Crystal; Symmetry; Case; Method; Remark; Principal ¹¹⁵In hyperfine value (smallest in size) [MHz]; Principal ¹¹⁵In hyperfine value (middle in size) [MHz]; Principal ¹¹⁵In hyperfine value (largest in size) [MHz]
InGaZnO4; P2/m; Al on Ga's site next to a vacancy of Ga, Ga and Zn ordered in rows, charge -2, spin 1/2, about Cs symmetry, nucleus: In with 6 O at 2.15 to 2.23 Å, 4.4 Å from the atom with the most spin, mean of 2 alike; DFT-HSE06; the isotropic part lacks core polarization; -10.2; -11.7; -11.8
bixbyite diindium trioxide; -; carbon–vacancy complex (C_O–V_O), charge +1, spin 1/2, about C1 symmetry, nucleus: In with 5 O at 2.12 to 2.23 Å and 1 C at 2.45 Å, 2.45 Å from the atom with the most spin; DFT-HSE06; "this charge is never the stable one; the isotropic part lacks core polarization"; 288; 289; 399